DFT results

r2SCAN+rVV10 gives a freestanding (101)-oriented tetragonal HfO₂ (P42/nmc) thin film with a thickness of 6 cation layers (indexed to lattice parameters 3.6, 3.6 and 5.2 Å, clean slab, each 45 Å² surface cell containing 1 O vacancy and 1 Mg on second-cation-layer Hf sites) (remark: not checked against measurements; the doped film is only metastable) a solution energy (taking up rock-salt MgO and giving off monoclinic HfO2) of 0.542 eV per Mg and a change in vacuum-level offset upon doping (face nearer the dopants minus far face) of -0.69 eV.